Co2 Ni1 Si1 (space group I-4m2) by DFT (r2SCAN) => imaginary part of the interband dielectric function at 0.5 eV 44, imaginary part of the interband dielectric function at 0.75 eV 29, imaginary part of the interband dielectric function at 1 eV 27, imaginary part of the interband dielectric function at 1.25 eV 31, imaginary part of the interband dielectric function at 1.5 eV 27, imaginary part of the interband dielectric function at 2 eV 28